Within r2SCAN+U, a neutral F vacancy in Na3VF6 [P21/c] (site 4e at 0.26 0.72 0.43, F-rich) is found to have a change of net moment of 1 μB.
Ni incorporated on the Ti sublattice in tausonite (STO) was studied in r2SCAN with HSE06 band edges (remark: further charges may be stable; The perfect crystal gains by a distortion that a defect or a carrier set off in another calculation, so it is probably unstable at 0 K, and these numbers are for the undistorted form), where its unpaired electrons (charge 0) equals 0.00, its unpaired electrons (charge -1) equals 1 and its unpaired electrons (charge -2) equals 2.
Within r2SCAN meta-GGA, the (010) surface of Mn2Ir [Cmcm] (ending in Mn over Ir) is found to have a work function of 4.4 eV.
Within r2SCAN meta-GGA, a pair made of Sc incorporated on the Zr sublattice and Si incorporated on the Zr sublattice in monoclinic zirconium dioxide [P21/c] (remark: some electrons of Sc_Zr–Si_Zr(-2) may be the host's own; some electrons of Sc_Zr–Si_Zr(-3) may be the host's own) is found to have a transition level above valence band (-2/-3) of 4.44 eV.
Within r2SCAN meta-GGA, the (100) surface of Heusler Rh2MnGe (terminated by a half-occupied layer of MnGe over 2 Rh) is found to have a surface energy of 1.9 J/m².
C18H10FeN6Pd [Pnnm] was studied in r2SCAN+rVV10, where its energy above hull equals 350 meV/atom, its cohesive energy equals 5.37 eV/atom and its density equals 1.85 g/cm³.
Within r2SCAN+rVV10, SbTe2Se6 [C2/m] is found to have a states at Fermi level with spin-orbit coupling of 0.30 per eV per atom.
Within HSE06 hybrid DFT, a randomly mixed alloy of Te1−xOx (x = 0.027) [P3121] is found to have a gaps to the conduction edge at other points (A) of 0.96 eV and a gaps to the conduction edge at other points (near k = (0.04, 0.22, 0.25)) of 1.09 eV.
Ca4Ti4O11 [P1] was studied in r2SCAN+U, where its calculated band gap equals 0.2 eV.
A neutral Ta monovacancy in D03 TaW3 (Ta-rich) was studied in r2SCAN meta-GGA (remark: ends as W on Ta's site beside a vacancy of W), where its formation energy equals 4.2 eV.
The (0001) surface of CdI2-type vanadium(II) chloride [P-3m1] (terminated by Cl over V) was studied in r2SCAN+U+rVV10, where its outer atoms move out from slab middle (Cl) equals 0.01 Å.
The (01-13) surface of Ge2Sb2Se5 [P-3m1] (terminated by GeSbSe2 over Se, from the bulk band edges) was studied in HSE06 hybrid DFT, where its ionization energy equals 4.5 eV.
The (0001) surface of NiTa3S6 [P6322] (terminated by a half-occupied layer of Ni over 3 S) was studied in r2SCAN meta-GGA, where its tensile surface stress averaged over directions equals -0.3 N/m.
The (101) surface of chalcopyrite ZnGeSb2 [I-42d] (terminated by a half-occupied layer of Sb over Zn, Sb and Ge, from the bulk band edges) was studied in r2SCAN+rVV10, where its ionization energy equals 4.2 eV.
Cr migration by the interstitial mechanism in HfO2 [Pca21] (polar orthorhombic, charge +3, unpaired electrons: 3) was studied in r2SCAN meta-GGA, where its migration barrier (along [0 0 1]) equals 3.29 eV, its upper bound on the migration barrier (within the (0 1 0) plane) equals 3.76 eV and its upper bound on the migration barrier (in all three dimensions) equals 3.98 eV.
A Sr-on-Ba antisite defect in BaSr3F8 [Pm-3m] (in the growth that favours it most) was studied in r2SCAN with HSE06 band edges (remark: Its formation energy is below zero at every Fermi level, so either the crystal takes up this defect in bulk, or a competing phase that would limit it isn't listed), where its formation energy with Fermi level in mid gap equals -0.31 eV.
Within r2SCAN meta-GGA, the (0001) surface of LaRu3Si2 [P6/mmm] (terminated by a half-occupied layer of LaSi2 over 3 Ru) is found to have a surface energy of 2.3 J/m².
Within r2SCAN meta-GGA, a vacancy of Ge next to a vacancy of Si in zinc-blende SiGe [F-43m] (an ordered alloy) (remark: v_Ge–v_Si can rearrange into a lower defect; v_Ge(-2) can rearrange into a lower defect) is found to have a binding energy (positive if they attract) (v_Ge(-2) + v_Si(-1) → v_Ge–v_Si(-3)) of 1.52 eV.
Within r2SCAN with HSE06 band edges, N incorporated on the Se sublattice in wurtz-kesterite Li2ZnSnSe4 (site 2a at 0.12 0.18 0.5, in the growth that favours it most) (remark: further charges may be stable) is found to have a formation energy with Fermi level at valence band top (charge +1) of 3.90 eV, a formation energy with Fermi level at valence band top (charge 0) of 3.37 eV and a formation energy with Fermi level at valence band top (charge -1) of 4.25 eV.
Within r2SCAN+U, a neutral Sr vacancy in SrNiP2O7 [P21/c] (Sr-rich) is found to have a change of net moment of 0.0 μB.
A native Ti interstitial in pyrochlore thulium titanate was studied in r2SCAN with HSE06 band edges, where its unpaired electrons (charge +4) equals 0.00, its unpaired electrons (charge +3) equals 1, its unpaired electrons (charge +2) equals 2, its unpaired electrons (charge -2) equals 0.00, its unpaired electrons (charge -3) equals 1 and its unpaired electrons (charge -4) equals 0.00.
A pair made of B incorporated on the Si sublattice and a N-on-O antisite defect in sinoite (disilicon dinitride oxide) was studied in HSE06 hybrid DFT, where its net spin moment (charge +1) equals 1 μB, its net spin moment (charge 0) equals 2 μB, its net spin moment (charge -1) equals 1 μB and its net spin moment (charge -2) equals 0 μB.
La on Hg's site in wurtzite-stannite Cu2HgGeS4 [Pmn21] (in the growth that favours it most) was studied in r2SCAN with HSE06 band edges, where its formation energy with Fermi level in mid gap equals 1.37 eV.
The (100) surface of CaIrZn3 [P4/nmm] (ending in half a plane of Zn over CaIrZn) was studied in r2SCAN meta-GGA, where its surface energy equals 1.0 J/m².